Cu2AgAu2Ga2 [C2/m, monoclinic] was studied in r²SCAN, where its reflectance at 450 nm equals 59 %, its reflectance at 550 nm equals 71 %, its reflectance at 633 nm equals 76 % and its reflectance at 650 nm equals 77 %.

Within r²SCAN, Rh2ZnAl [P4/mmm, tetragonal] is found to have a reflectance at 450 nm of 49 %, a reflectance at 550 nm of 48 %, a reflectance at 633 nm of 50 % and a reflectance at 650 nm of 50 %.

Within r²SCAN, Cr5N6 [P63/mcm, hexagonal] is found to have a reflectance at 450 nm of 47 %, a reflectance at 550 nm of 49 %, a reflectance at 633 nm of 49 % and a reflectance at 650 nm of 49 %.

Ta6NiGa2 [P-62m] was studied in r²SCAN, where its reflectance at 450 nm equals 51 %, its reflectance at 550 nm equals 53 %, its reflectance at 633 nm equals 55 % and its reflectance at 650 nm equals 55 %.